Computed values

According to r2SCAN, H at the (11-23)[1-100] symmetric tilt grain boundary in hcp Ru (one solute atom per 0.83 nm²) (remark: not checked against measurements; the host has moments that may be an artifact) has a FS segregation energy with the solute in its most stable site on either fracture surface, interstitial site in bulk Ru as zero (negative = bound) of -0.99 eV.